{"formula": "bare TiN(100)", "case": "reaction Mo(CO)6 → Mo(CO)5* + CO* at a full inhibitor layer of bis(dimethylamino)dimethylsilane (bound by SiMe2(NMe2)2 → SiC4H12N* + C2H6N*; 1.1 per nm²), less one molecule per cell,, 1.78 nm² cell, gas at 10 Pa", "xc": "transition-state theory on optB88-vdW//r2SCAN+rVV10", "remark": "not checked against measurements; from a constrained structure, not a true saddle; its electronic state is in doubt; with estimated vibrations", "Arrhenius activation energy for reaction from the adsorbed state (250 °C) [eV]": 0.26, "log10 k_fwd (k_fwd in s⁻¹, adsorbed reactant) at 250 °C": 10.6, "log10 kr (reverse reaction, kr in s⁻¹) at 250 °C": 6.6, "log10 of the forward rate per site in s⁻¹ at 250 °C, ignoring the reverse reaction": 4.2}
{"formula": "bare Cu(111)", "case": "reaction HfI4 → HfI3* + I* at a full inhibitor layer of butylphosphonic acid (bound by BuPO3H2 → PC4H10O3* + ½ H2; 5.4 per nm²), less one molecule per cell,, 1.48 nm² cell", "xc": "r2SCAN+rVV10", "remark": "not checked against measurements; a lower path may exist; from a constrained structure, not a true saddle; the inhibitors move aside, over an unknown barrier; the reference layer relaxed to a lower form; the top may be a constrained point on the way into the layer", "transition-state level, with the zero of energy at the separated reactants [eV]": 1.69, "shift of the transition-state energy by the inhibitor, inhibited less uninhibited surface, each at its best site [eV]": 4.31}
{"formula": "bare Ru(10-10)", "case": "reaction MoO2Cl2 → MoO2Cl* + Cl* at a full inhibitor layer of (dimethylamino)trimethylsilane (bound by SiMe3(NMe2) → SiC5H14N* + ½ H2; 2.2 per nm²), less one molecule per cell,, 0.92 nm² cell, gas at 10 Pa", "xc": "transition-state theory on rev-vdW-DF2//r2SCAN+rVV10", "remark": "not checked against measurements; its electronic state is in doubt; r2SCAN+rVV10's magnetism here may be an artefact; the product can fall back, so it assumes a further step that takes 1 s; with estimated vibrations", "lg(r_net / s⁻¹) per site, competing pathways excluded, T = 250 °C": 4.1, "lg(r_net / s⁻¹) per site, competing pathways excluded, T = 400 °C": 3.6, "lg(r_net / s⁻¹) per site, competing pathways excluded, T = 550 °C": 3.0}
{"formula": "(110)-oriented W with a (2×1) superstructure of O in threefold hollows (one O per two surface W atoms)", "case": "reaction RuO4 → RuO3* + O*, 1.13 nm² periodic slab, gas held at 10 Pa", "xc": "transition-state theory on r2SCAN+rVV10", "remark": "this method missed its lab check on sticking probabilities; a bond of the adsorbed molecule is much longer than in the gas; a higher saddle may lie on the way; a lower path may exist; includes a rearrangement of the surface; other bonds change too", "Arrhenius activation energy for reaction from the adsorbed state (250 °C) [eV]": 0.24, "log10 of the frequency factor for reaction of the adsorbed molecule in s⁻¹ at 250 °C": 13.1, "log10 k_fwd (k_fwd in s⁻¹, adsorbed reactant) at 250 °C": 10.8, "log10 of the forward rate per site in s⁻¹ at 250 °C, ignoring the reverse reaction": 4.3}
{"formula": "amorphous HfO2 with 6.7 OH per nm²", "case": "reaction C3H3N2* + H* → imidazole at a full inhibitor layer of imidazole (bound by imidazole + OH* → C3H3N2* + H2O; 3.3 per nm²), 1.19 nm² cell", "xc": "transition-state theory on r2SCAN+rVV10", "remark": "this method missed its lab check on layers' densities and losses; one patch of a glass that a learned potential made; other bonds change too; the loss may only thin the layer", "lg(r_net / s⁻¹) per site, competing pathways excluded, T = 150 °C": -4.7, "lg(r_net / s⁻¹) per site, competing pathways excluded, T = 250 °C": -0.4, "lg(r_net / s⁻¹) per site, competing pathways excluded, T = 350 °C": 2.6, "lg(r_net / s⁻¹) per site, competing pathways excluded, T = 450 °C": 4.6}
{"formula": "amorphous Al2O3 with 7.2 OH per nm²", "case": "reaction O-[C4H12NSi]* + MoCl5 → O-MoCl4* + [C4H12NSi]Cl at a full inhibitor layer of bis(dimethylamino)dimethylsilane (bound by SiMe2(NMe2)2 + H* → SiC4H12N* + C2H7N; 1.8 per nm²), 1.11 nm² cell, gas at 10 Pa", "xc": "transition-state theory on rev-vdW-DF2//r2SCAN+rVV10", "remark": "not checked against measurements; an unconfirmed saddle; one patch of a glass that a learned potential made; other bonds change too; the slab has a lower form; with estimated vibrations", "lg(r_net / s⁻¹) per site, competing pathways excluded, T = 250 °C": -6.5, "lg(r_net / s⁻¹) per site, competing pathways excluded, T = 400 °C": -5.4, "lg(r_net / s⁻¹) per site, competing pathways excluded, T = 550 °C": -4.6}
{"formula": "a-SiO2 with a surface OH coverage of 4.1 per nm²", "case": "reaction O-[C3H9Si]* + Si(OH)(OtBu)3 → O-Si(OtBu)3* + [C3H9Si]OH (Si(OH)(OtBu)3 = tris(tert-butoxy)(hydroxy)silane) at a full inhibitor layer of (dimethylamino)trimethylsilane (bound by SiMe3(NMe2) + H* → SiC3H9* + C2H7N; 2.8 per nm²), 1.45 nm² periodic slab, gas held at 10 Pa", "xc": "transition-state theory on optB88-vdW//r2SCAN+rVV10", "remark": "not checked against measurements; from a constrained structure, not a true saddle; one patch of a glass that a learned potential made; the final products' energy is unknown; the slab has a lower form; with estimated vibrations", "lg(r_net / s⁻¹) per site, competing pathways excluded, T = 150 °C": -33.1, "lg(r_net / s⁻¹) per site, competing pathways excluded, T = 250 °C": -27.4, "lg(r_net / s⁻¹) per site, competing pathways excluded, T = 350 °C": -23.5}
{"formula": "Si(110), with one H on each top Si atom", "case": "reaction Ru(dmbd)(CO)3 → Ru(dmbd)(CO)2* + CO (Ru(dmbd)(CO)3 = tricarbonyl(2,3-dimethylbutadiene)ruthenium), 1.25 nm² cell", "xc": "optB88-vdW//r2SCAN+rVV10", "remark": "r2SCAN+rVV10 missed its lab check on barriers", "transition-state energy relative to the adsorbed state [eV]": 1.53, "transition-state level, with the zero of energy at the separated reactants [eV]": 0.90}